Computed values

1. α-quartz SiO2 [P3221], Al on Si's site next to interstitial Li, charge +1, spin 1/2, about C1 symmetry, nucleus: Si with 4 O at 1.60 to 1.64 Å, 3.85 Å from the atom with the most spin: DD-PBE0 on HSE06 geometries (remark: HSE06, which gave the structure, may spread the hole too far) net spin on the atom (in its Voronoi cell) 0.000 electrons
2. zinc-blende AlAs [F-43m], Te on As's site next to a vacancy of Al, charge -2, atom: As with 3 Al at 2.40 to 2.41 Å, 2.3 Å from the defect: HSE06 ΔSCF on r2SCAN geometries (remark: such values missed their lab check; one k-point can split like atoms by about 0.3 eV) core-level As 3d binding-energy shift (relative to the perfect crystal) -1.48 eV
3. amorphous InGaZnO_x (In/Ga/Zn molar ratio 5/1/3), O atom (bonded to 2 In and 2 Zn at 1.99 to 2.27 Å) (the lower in coupling of 2 such), defect-free quenched configuration #5: LAK on r2SCAN geometries (remark: such values missed their lab check; a learned potential made the glass) quadrupole coupling C_Q of ¹⁷O -1.46 MHz
4. orthorhombic Si₂CN₄ [No. 41], point defect Ni_{C}: r2SCAN (remark: this charge state isn't settled) distance from the Ni atom to its nearest neighbour, N (charge +1) 1.67 Å, displacement of the Ni atom from the lattice site (charge +1) 1.14 Å, distance from the Ni atom to its nearest neighbour, N (charge 0) 1.60 Å, displacement of the Ni atom from the lattice site (charge 0) 0.60 Å, distance from the Ni atom to its nearest neighbour, N (charge -1) 1.63 Å, displacement of the Ni atom from the lattice site (charge -1) 0.49 Å
5. entrance-channel complex of the gas-phase Ni(CO)₃ + H₂S → NiH(SH)(CO)₃ oxidative addition, singlet state: PBE0-D3(BJ)//ωB97X-D3(BJ) (remark: not checked against measurements) enthalpy at 298 K relative to the separated reactants -48.6 kJ/mol
6. the aqueous cleavage of the Si-Cl bond of Si(SiH3)3-Cl (a cluster model of silicon after a halogen's etch) by water, 2 further explicit waters, in pure water, associative path: PBE0-D3(BJ)/SMD//B3LYP-D4 (remark: this method missed its lab check) Gibbs energy of the reactant complex relative to the separated reactants (25 °C) 27.2 kJ/mol, Gibbs energy of the intermediate relative to the separated reactants (adduct, 25 °C) 21.1 kJ/mol, Gibbs energy of the second transition state relative to the separated reactants (Si-Cl breaks and H transfer, 25 °C) 31.5 kJ/mol, Gibbs energy of the product complex relative to the separated reactants (25 °C) 18.1 kJ/mol
7. cubic Ir [No. 225], (111) cleavage through a layer of substitutional Pt on Ir sites, platinum sheet concentration 3.91/nm², equivalent to 1 in every 4 primitive planar cells, neutral supercell, split at an interlayer distance of 2.22 Å and then relaxed, Pt on the exposed face: r2SCAN work function (of the face with Pt) 5.55 eV
8. NH₂ on AlN(101̄0) capped by one F per surface Al and one H per surface N, adsorbed as the whole molecule, 1.08 per square nanometre: rev-vdW-DF2//r2SCAN+rVV10 (remark: not checked against measurements) adsorption energy (negative if bound) -0.53 eV
9. gas-phase dissociative electron attachment e⁻ + AsMe2(OiPr) → AsMe2 + OiPr⁻: ωB97M-V//ωB97X-D3(BJ) (remark: not checked against measurements) thermochemical threshold energy at 0 K 1.38 eV
10. pristine ruthenium (0001) substrate, intact adsorbed SiMe2Cl2, adsorption density 0.99 nm⁻²: r2SCAN on r2SCAN+rVV10 geometries (remark: at best metastable, as a reacted form is lower) work function with the adsorbate 3.44 eV
11. bare tetragonal W₂N(001), of the β-Mo₂N type, ordered monolayer of the carboxylic acid C9H18O2 (R-COOH → RCOO* + ½ H2, R = octyl): BEEF-vdW on rev-vdW-DF2 geometries (remark: not checked against measurements; the uncoated surface has a lower, rebuilt form; a small difference, which magnifies errors) reaction energy per added molecule (on going from 3.64 to 5.46 per nm², negative if favourable) -2.7 eV
12. amorphous InGaZnO_x (In/Ga/Zn molar ratio 5/1/6), In atom (bonded to 6 O at 2.03 to 2.35 Å), defect-free quenched configuration #5: r2SCAN with semicore states (remark: such values missed their lab check, which had only other elements; a learned potential made the glass) quadrupole coupling C_Q of ¹¹⁵In -225 MHz
13. amorphous InGaZnO_x (In/Ga/Zn molar ratio 2/1/2), O atom (neighbours Ga at 1.91 Å (which has 5 O), Zn at 1.93 Å (4 O), Zn at 1.97 Å (5 O)), quenched, defect-free, sample ID 6, 1 eV broadening applied, energy calibrant: measured ZnO peak: LAK with a full core hole on r2SCAN geometries (remark: such values missed their lab check; a learned potential made the glass) onset of the O K-edge absorption (where the cross-section reaches 0.25 Mb) 531.73 eV, centroid of the O K-edge absorption (over 528 to 548 eV) 538.50 eV, peak energy of the O K-edge absorption (1st of 2 peaks) 534.4 eV, peak energy of the O K-edge absorption (2nd of 2 peaks) 538.8 eV
14. gas-phase abstraction Ru(CH2CHCH2)2(cod) + H → Ru(cyclo[CH2CH2CHCHCH2CHCHCH])(CH2CHCH2)2 + H2, cod: 1,5-cyclooctadiene: ωB97X-D3(BJ) reaction entropy at 298 K and 1 bar 43.0 J/(mol K), zero-point contribution to the reaction enthalpy -13.7 kJ/mol
15. single H₂ molecule on free-standing pristine H-phase MoTe₂ monolayer: rev-vdW-DF2 on r2SCAN+rVV10 geometries (remark: r2SCAN+rVV10 missed its lab check on the few such cases measured) adsorption energy (in its physisorption well, negative if bound) -0.046 eV
16. bilayer of α-In2Se3-type Al2Te3 (fourfold side up) on α-In2Se3-type Al2Te3 (fourfold side down) sliding from AbBcA BcAaB to AbBcA CaBbC stacking, stacking sequence read from the bottom up, capital letters denote anions: LDA (remark: not checked against measurements; the LDA lacks long-range dispersion) interlayer binding energy (in AbBcA BcAaB stacking) 11.13 meV/Å²